Crystal, System, Functional, Remark, Log10 of the reverse rate constant in s⁻¹ (400 °C)
bare W(110), "reaction [C5H14NSi]* + SiH2I2 → I* + [C5H14NSi]SiH2I* at a full inhibitor layer of (dimethylamino)trimethylsilane (bound by SiMe3(NMe2) → SiC5H14N* + ½ H2; 2.0 per nm²), 1.48 nm² cell, gas at 10 Pa", transition-state theory on r²SCAN+rVV10, "not checked against measurements; a product has no bond to the surface, and might desorb; other bonds change too; with estimated vibrations", -4.6